DFT results

B on C's site near the interface of SiO2 on 4H-SiC(11-20) (2.2 Å into the 4H-SiC from interface 1) was studied in HISS (remark: one site in one model; shallow levels aren't counted; includes a wider rearrangement of the stack), where its trap charge state in equilibrium with E_F at E_v of 4H-SiC equals 3 e and its defect charge state with the Fermi level at the conduction band edge of 4H-SiC equals -1 e.
Within HISS, interstitial H near the interface of Al2O3 on 4H-SiC(0001) (2.5 Å into the 4H-SiC from interface 2, the C face, (000-1), of 4H-SiC against Al2O3, bonded to 1 C + 1 Si at charge +1, bonded to 1 C at charge -1) (remark: one site in one model; shallow levels aren't counted) is found to have a trap charge state in equilibrium with E_F at E_v of 4H-SiC of 1 e and a defect charge state with the Fermi level at the conduction band edge of 4H-SiC of -1 e.